HfTa5Mo6 (space group Immm, No. 71), (001) slab, 20.4 Å thick film / HSEsol / work function 4.9 eV
BaScAgS2Se (space group Cmcm, No. 63), Mg at the Ag position, site fraction 1/6 / AM05 (remark: doubtful: it includes the strain energy of another functional's geometry) / substitution energy -1.2 eV